pristine (010) facet of Pnma NiSi (smallest lattice constant b), surface Ni atom (bonded to 4 Si, and to Cl of the adsorbate; 0.2 Å above the adsorbate-free surface's top heavy atom; one of 2 alike) beside intact adsorbed SiH2Cl2, surface coverage 0.89 nm⁻² by RPBE ΔSCF on r2SCAN+rVV10 geometries (remark: its lab check passed, but had no case like this; the thin slab distorts; the surface is metastable, as it has a lower form; at best metastable, as a reacted form is lower) -> Ni 2p3/2 chemical shift referenced to the substrate's own Ni 2p3/2 line -0.85 eV